Computed values

[r2SCAN on r2SCAN+rVV10 geometries] substrate-free HfO2 film 6 cation layers thick, cut parallel to the (001) plane of the antipolar Pbca crystal, 10.0 × 5.2 × 5.0 Å cell setting, bare surfaces, 2 Hf replaced by Al in the topmost cation layer and 1 O removed from the slab per 52 Å² cell (remark: the same calculation in r2SCAN+rVV10 missed its lab check; the doped film is only metastable with the dopants in the middle): segregation energy relative to the film center (negative = favorable) = -1.291 eV per Al
[r2SCAN on r2SCAN+rVV10 geometries] slab model of the orthorhombic Pca21 ZrO2 (111) surface (free-standing, 6 cation layers), polar c axis, 1 OH⁻ and 1 H⁺ on the positive and negative faces respectively, doping 2 Al_Zr and 1 O vacancy per 46 Å², dopants at the negative-face surface cation layer (remark: the same calculation in r2SCAN+rVV10 missed its lab check; includes a lasting rearrangement of the host): segregation energy relative to the film center (negative = favorable) = -0.586 eV per Al